Simulation summary

At the SevenNet-l3i5 (machine-learned potential) level, Cu₇MnSb₄ (Amm2, No. 38) shows a volume of 17 Å³ per atom. At the PBEsol+U level, CoF₄Fe (Cmmm, No. 65) shows a net moment of 0.2 μB per atom. According to LDA, Al₃AsP₂ (P3m1, No. 156) has a lowest optical phonon at the zone centre (negative if imaginary) of 75.64 cm⁻¹ and a mean electronic relative permittivity of 8.678. According to PBE+D3(BJ), Nb2S2TeSe (R3m) (+1.5% biaxial strain in the (0001) plane, other dimensions held) (remark: doubtful) has an energy relative to the unstrained cell of 5.422 meV/atom.